Simulation summary

[LDA] BaMg₁₄Ga (Amm2), tin substituting for magnesium (Sn_Mg) (site 2 of 7), 7.14% Sn: D(E) averaged from about 0.4 eV below to about 0.4 eV above EF = 0.469 states/eV per atom
[r2SCAN] TiSi2-type titanium digermanide, neutral germanium-site vacancy (V_Ge), 36-atom cell: D(E) averaged from about 0.4 eV below to about 0.4 eV above EF = 0.439 states/eV per atom
[r2SCAN] PdNiSi₂ (Pmn2₁), neutral silicon-site vacancy (V_Si) (site 2 of 2), 32-atom cell: D(E) averaged from about 0.4 eV below to about 0.4 eV above EF = 0.267 states/eV per atom
[AM05] WMoN₂ (P6₃/mmc), neutral molybdenum on the tungsten site (Mo_W), under +0.75% of biaxial strain in the (0001) plane (on the ordered crystal's own axes), 32-atom cell: D(E) averaged from about 0.4 eV below to about 0.4 eV above EF = 0.427 states/eV per atom
[rev-vdW-DF2] Ti₄HfCN₄ (R3m): D(E) averaged from about 0.4 eV below to about 0.4 eV above EF = 0.372 states/eV per atom
[r2SCAN] NbWMo₂S₈ (P1) (remark: doubtful): D(E) averaged from about 0.4 eV below to about 0.4 eV above EF = 0.230 states/eV per atom
[PBE] LaAuAl3 (I4mm), Pd substituting for Au, 1 in 5: D(E) averaged from about 0.4 eV below to about 0.4 eV above EF = 0.331 states/eV per atom
[revPBE] TaSi3C4 (P3m1): D(E) averaged from about 0.4 eV below to about 0.4 eV above EF = 0.275 states/eV per atom
[RPBE] Sr₂GaAl₂Ge (Pmm2): D(E) averaged from about 0.4 eV below to about 0.4 eV above EF = 0.377 states/eV per atom
[LAK] InLiO (P4/mmm), cadmium substituting for indium (Cd_In), under -1.5% of biaxial strain in the (001) plane (on the ordered crystal's own axes), 1 in 8: D(E) averaged from about 0.4 eV below to about 0.4 eV above EF = 0.158 states/eV per atom
[PBEsol] WGeSi (Amm2), gallium substituting for germanium (Ga_Ge) (next to 5 Ge and 5 W), 1 in 8: D(E) averaged from about 0.4 eV below to about 0.4 eV above EF = 0.222 states/eV per atom
[r2SCAN] Ag₃In₂Sn (P4/mmm): D(E) averaged from about 0.4 eV below to about 0.4 eV above EF = 0.323 states/eV per atom
[r2SCAN] ThCr2Si2-type BaRu₂As₂, antimony substituting for arsenic (Sb_As), 1 in 10: D(E) averaged from about 0.4 eV below to about 0.4 eV above EF = 0.373 states/eV per atom
[PBEsol] Mg₃CuO₄ (Pm3̄m): D(E) averaged from about 0.4 eV below to about 0.4 eV above EF = 0.168 states/eV per atom
[PBEsol] PtGa (P213) (remark: doubtful): D(E) averaged from about 0.4 eV below to about 0.4 eV above EF = 0.215 states/eV per atom
[PBEsol] TaWCo6 (P-6m2): D(E) averaged from about 0.4 eV below to about 0.4 eV above EF = 0.927 states/eV per atom
[PBEsol] W₇Mo (Pm3̄): D(E) averaged from about 0.4 eV below to about 0.4 eV above EF = 0.441 states/eV per atom
[PBEsol] Rb2SbCl6 (Fm-3m), neutral O interstitial, 36-atom cell: D(E) averaged from about 0.4 eV below to about 0.4 eV above EF = 0.185 states/eV per atom
[r2SCAN] WMo₂C₃ (P6̄m2), niobium substituting for molybdenum (Nb_Mo), 25% Nb: D(E) averaged from about 0.4 eV below to about 0.4 eV above EF = 0.277 states/eV per atom
[LAK] Mg₇V (Fm3̄m), sodium substituting for magnesium (Na_Mg) (next to 12 Mg), 14.3% Na (remark: not the ground state): D(E) averaged from about 0.4 eV below to about 0.4 eV above EF = 0.453 states/eV per atom, spin polarization P close to the Fermi level = -5.32 %, cell spin magnetic moment = 2.993 μB, highest spin moment of any atom = 2.728 μB
[PBE+D3(BJ)] TaNbW₂Se₈ (P6̄m2): D(E) averaged from about 0.4 eV below to about 0.4 eV above EF = 0.378 states/eV per atom
[LDA] Sn₅Si₄C₃ (Cm) (remark: doubtful): D(E) averaged from about 0.4 eV below to about 0.4 eV above EF = 0.269 states/eV per atom
[LDA] WRuO4 (Cmmm), P substituting for O (next to 2 Ru and 1 W), 25% P: D(E) averaged from about 0.4 eV below to about 0.4 eV above EF = 0.407 states/eV per atom
[PBEsol] HfTiBN (R3m): D(E) averaged from about 0.4 eV below to about 0.4 eV above EF = 0.241 states/eV per atom
[PBEsol] B2 SrCd: D(E) averaged from about 0.4 eV below to about 0.4 eV above EF = 0.717 states/eV per atom
[GFN1-xTB (tight binding)] MoNbS₂Se₂ (P6̄m2): D(E) averaged from about 0.4 eV below to about 0.4 eV above EF = 0.590 states/eV per atom
[PBEsol] Hf₃Ge₂ (P4/mbm): D(E) averaged from about 0.4 eV below to about 0.4 eV above EF = 0.627 states/eV per atom
[r2SCAN+rVV10] TaWS₄ (P3̄m1): D(E) averaged from about 0.4 eV below to about 0.4 eV above EF = 0.307 states/eV per atom
[PBEsol] Si₄GeC₃ (P4̄3m), arsenic substituting for germanium (As_Ge), 1 in 4: D(E) averaged from about 0.4 eV below to about 0.4 eV above EF = 0.048 states/eV per atom
[LDA] GaInSb₂ (P3m1): D(E) averaged from about 0.4 eV below to about 0.4 eV above EF = 0.061 states/eV per atom
[PBE] Fe₃CoNi₈ (Pmmm): D(E) averaged from about 0.4 eV below to about 0.4 eV above EF = 0.838 states/eV per atom, spin polarization P close to the Fermi level = -56.79 %, highest spin moment of any atom = 2.888 μB
[LAK] Ta₃NbC₄ (Pmmm), neutral carbon-site vacancy (V_C) (site 2 of 3), 32-atom cell: D(E) averaged from about 0.4 eV below to about 0.4 eV above EF = 0.312 states/eV per atom